compound; symmetry; case; functional; remark; result
isolated slab with 6 metal-atom layers built from bulk ferroelectric Pca21 ZrO2 in the (001) orientation; -; biaxially strained by +1.5%, bare surfaces, polar axis [001], surface polarity assigned as cut; r2SCAN+rVV10; "not checked against measurements; the film left that phase as it relaxed, and what it became depends on the search"; "excess normal force per unit width per face along the 5.14 Å cell edge (positive in tension) -0.29 N/m; half the slab's total excess 2D stress perpendicular to the 5.14 Å lattice vector (tensile positive) 3.51 N/m; magnitude of the excess shear stress per face along the 5.14 Å cell edge 5.15 N/m"
the reactant complex of the gas-phase protolysis Al(C2H5)3 + PH3 → Al(C2H5)2(PH2) + C2H6; -; singlet; ωB97X-D3(BJ); -; "hydrogen–carbon distance for the bond that the reaction forms 3.68 Å; Mayer bond order of the H–C bond formed in the reaction 0.00"
metathesis reaction Ti(CH3)I3 + Al(CH3)3 → Ti(CH3)2I2 + Al(CH3)2I in the gas phase; -; -; PW6B95-D3(BJ)//ωB97X-D3(BJ); not checked against measurements; enthalpy change from reactants to products at 298 K 10.6 kJ/mol
the aqueous cleavage of the Si-N bond of SiF3-N(CH3)SiH3 (a cluster model of SiCN) by water (helped by H3PO4); -; 3 further explicit waters, etchant at 1 mol/L, associative path; LC-ωPBE-D3(BJ)/SMD//B3LYP-D4; this method missed its lab check; "Gibbs free energy change for forming the third intermediate (adduct) from the isolated reactants at 25 °C -49.2 kJ/mol; free energy of the fourth transition state (Si–O bond breaking with hydrogen transfer) with respect to the isolated reactants at 25 °C 5.1 kJ/mol; G(INT4, adduct) − G(separated reactants) at 25 °C -18.4 kJ/mol; ΔG_PC relative to isolated reactants (T = 25 °C) -39.4 kJ/mol"
HI on Rh(111) in the presence of preadsorbed acac (1.9 ligands/nm²); -; 1.57 nm² cell, acac: acetylacetonate; optB88-vdW//rev-vdW-DF2; the same calculation in rev-vdW-DF2 missed its lab check on clean surfaces; adsorption energy E_ads (negative = bound) -0.69 eV
an O vacancy with added NH near the interface of amorphous HfO2 on monolayer WSe2; -; 2.0 Å into the amorphous HfO2 from interface 1; HISS; "one site in one model; shallow levels aren't counted"; thermodynamically stable charge state over the entire 1L-WSe2 band gap 0.00 e
Si3H8(a) → SiH3SiHSiH3(a) + H(a) on Si-terminated Mo3Si(110) predosed to a coverage of 14.8 F atoms/nm²; -; simulation cell of 1.35 nm² in the surface plane; RPBE//rev-vdW-DF2; "the surface itself rearranges; counts from the reactant's rearranged layer; may include a further rebuilding of the surface"; apparent activation energy relative to the gas-phase reactant 2.51 eV
cubic ordered ZnSe0.25S0.75; P-43m, cubic; P_i defect, atomically ordered alloy; DD-RSH-CAM; "a lower state may be missing; a charge may not be stable; an unsure finite-size correction; the guest may have taken a host atom's site; this method missed its lab check"; "(5+/3+) thermodynamic transition level above the valence band edge 0.11 eV; (5+/3+) thermodynamic transition level below the conduction band edge 3.60 eV"
intermediate in the aqueous oxidation of the Si-Si bond of Si(OH)3-Si(GeH3)3 (a cluster model of SiGe) by H2O2; -; "3 further explicit waters, etchant at 1 mol/L, multistep oxidation; at this point: adduct"; ωB97M-V/SMD//B3LYP-D4; -; "WBI(Si–Si_leaving) 0.80; charge of the central Si in Knizia's intrinsic atomic orbital scheme 1.55 e; charge of the departing Si atom in the intrinsic atomic orbital basis -0.12 e"
alpha-Al2O3; R-3c, rhombohedral; V_O-La_Al associate, ground-state configuration in each charge state; DD-r2SCAN; not checked against measurements; "lowest eigenvalue of the elastic dipole tensor in charge state 0 (positive for lattice expansion) 15.3 eV; median of the three elastic dipole tensor eigenvalues for the defect with charge 0 (positive when the crystal tends to expand) 29.6 eV; maximum eigenvalue of the elastic dipole tensor P_ij for q = 0 (positive = expansive) 30.1 eV"
a-Al2O3/a-SiO2 stack; -; "O atom (bonded to 3 Al at 1.78 to 1.80 Å; 2.3 Å from the defect's centre; 2.8 Å into the amorphous Al2O3 from the interface) at an O vacancy (charge +1; spin moment 1 μB; 2.6 Å into the amorphous Al2O3 from the interface) in a stack"; PBEsol ΔSCF on HSE06 geometries; "atoms' shifts narrowly missed their lab check; one small model of the interface"; final-state (screening) contribution to the O 1s binding energy shift relative to the same atom in the defect-free structure -0.22 eV
a single Ag adatom on Os(0001); -; -; r2SCAN+rVV10; this method missed its lab check on barriers; surface migration energy by the hopping mechanism, easiest direction 0.087 eV
C diffusion in fcc Cu along the Σ3 (112) symmetric tilt grain boundary with tilt axis [1-10]; -; -; DFT (r2SCAN); this method missed its lab check; "migration activation energy E_m of the C interstitial along [1-10] 0.54 eV; migration activation energy E_m of the C interstitial along [11-1] 1.35 eV"
the reaction Co(iPr-amd)2(g) + 6 HCHO(g) → Co(s) + 6 C2H2(g) + 4 HCN(g) + 6 CO(g) + 15 H2(g); -; iPr-amd: N,N'-diisopropylacetamidinate; RPBE//rev-vdW-DF2; this method missed its lab check, putting depositions too far uphill; "reaction energy (electronic) 23.68 eV; ΔG_rxn (200 °C, each gas at 1 bar) 3.60 eV; ΔG_rxn (300 °C, each gas at 1 bar) 0.22 eV; ΔG_rxn (400 °C, each gas at 1 bar) -3.19 eV"
gas-phase silylation Rh(hfac)(CO)2 + SiH2Cl2 → Rh(SiHCl2)(CO)2 + Hhfac; -; Hhfac: hexafluoroacetylacetone (enol), hfac: hexafluoroacetylacetonate; ωB97M-V//ωB97X-D3(BJ); not checked against measurements; relative enthalpy ΔH of the singlet TS in step 2 of 2 at 298 K (separated reactants as zero) 89.6 kJ/mol
bare Al(111); -; band of the antisymmetric Si-C stretch of CH3 bonded to Si (one mode per cell) at the reacting site after the step SiMe3* → SiMe2* + Me* (earlier: SiMe3(NMe2) dissociates at its bond to NMe2), 1.1 nm² cell; DFT (PBEsol); "not checked against measurements; the product may have lower forms"; infrared band strength per cell for out-of-plane polarisation 0.1 km/mol
amorphous gallium zinc oxide with an atomic Ga:Zn ratio of 1:1; -; "Zn atom (bonded to 4 O; 3.28 Å from the defect) at interstitial H (charge -1; as a hydroxyl; nearest metals Ga at 2.4 Å, Zn at 2.5 Å, Zn at 2.5 Å, Ga at 2.8 Å and Ga at 3.0 Å)"; LAK on r2SCAN geometries; "such values missed their lab check; a learned potential made the glass; metals trap two of the electrons"; ⁶⁷Zn NQCC (C_Q) 33.7 MHz
HfO2; Pca21; C on O's site next to Sc on Hf's site, in its lowest form at each charge; DD-r2SCAN; not checked against measurements; "relaxation volume of the defect with charge -1, electron chemical potential at the VBM 6.9 Å3; charge-state -1 relaxation volume, Fermi level pinned to the conduction band edge 5.1 Å3; ∂E^f/∂ε_biax, (001) plane, tensile ε > 0, q = -1, E_F = VBM -70 meV/%; dE_f/dε (uniaxial stress ∥ [100], tensile ε > 0, q = -1, E_F = E_VBM) 86 meV/%"
ZnO; -; N_O-Ag_Zn associate, charge +1, spin 1/2, about Cs symmetry, nucleus: O with 1 N at 1.27 Å and 2 Zn at 2.10 Å, 1.27 Å from the atom with the most spin; r2SCAN on HSE06 geometries; "this charge is never the stable one; the ground state is unsure; in a test radical the isotropic part was over 25% off the all-electron value"; "isotropic hyperfine parameter a for ¹⁷O -48.7 MHz; ¹⁷O dipolar hyperfine coupling T (A∥ = a_iso + 2T) 29.1 MHz"
•N≡Si2Al dangling bond with an added H, near the interface of Si3N4 on polar-face Al0.25Ga0.75N; -; 1.1 Å into a-Si3N4 from interface 1, where Si3N4 meets the metal-polar (0001) face of Al0.25Ga0.75N; DFT (r2SCAN); "one site in one model; the carrier is trapped on other atoms nearby; a lower structure may be missing; not checked against measurements"; "binding energy with respect to atomic H (positive = exothermic binding), q = 0 → 0 4.14 eV; binding energy of H in the p-type limit (E_F at the Al0.25Ga0.75N VBM, free-atom reference, positive if bound) 4.14 eV"
amorphous Si4O5N2; -; reaction Si-O + HCl → Si-Cl + H-O of one molecule with one Si-O bond, at one 1.62 Å bond picked as typical, with the attacked Si bonded to 3 O and 1 N, and the leaving O to 2 Si at an angle of 124° to the bond; r2SCAN+rVV10; "barely checked against measurements; a learned potential made the glass; probably about 0.2 eV too low, to judge by coupled cluster on molecules; the attacked bond doesn't fully break"; "E(TS) − E(free molecule) − E(empty glass) 1.69 eV; barrier height from the molecule's lowest-energy configuration adjacent to the bond 1.80 eV"
second transition state in the aqueous cleavage of the Si-F bond of Si(OH)3-F by acid hydrolysis with H3O⁺; -; "6 further explicit waters, etchant at 1 mol/L, associative path; at this point: H transfer"; ωB97M-V/SMD//B3LYP-D4; -; "Wiberg bond order between the central Si and the leaving F 0.46; charge of the central Si in Knizia's intrinsic atomic orbital scheme 1.92 e; charge of the departing F atom in the intrinsic atomic orbital basis -0.63 e"
In-O bond breaking by acid hydrolysis (H3O⁺, aqueous) in the In(OH)2(H2O)-OIn(OH)2(H2O) cluster model of In2O3; -; 3 additional explicit water molecules, 1 M etchant, hydrolysis; ωB97M-V/C-PCM//B3LYP-D4; "this method missed its lab check; the change with temperature is unreliable; the metal has fewer neighbors than in many solids, so may react far more easily than its film; the metal may hold too few waters; ωB97M-V's barriers on metals are below measured ones; forms with a further bridge, which can be much lower, were left out"; "log10 of the per-bond transition state theory rate in s⁻¹ at 80 °C in 1 M etchant 6.9; log10 of the per-bond transition state theory rate in s⁻¹ at 160 °C in 1 M etchant 8.2"
amorphous gallium zinc oxide with an atomic Ga:Zn ratio of 1:2; -; "Ga atom (bonded to 4 O; 2.62 Å from the defect) at interstitial H (charge +1; as a hydroxyl; nearest metals Zn at 2.4 Å, Zn at 2.4 Å, Zn at 2.4 Å, Ga at 2.6 Å and Zn at 2.8 Å)"; LAK on r2SCAN geometries; "such values missed their lab check; a learned potential made the glass; includes a lasting rearrangement of the glass"; ⁷¹Ga NMR quadrupolar coupling parameter C_Q 9.8 MHz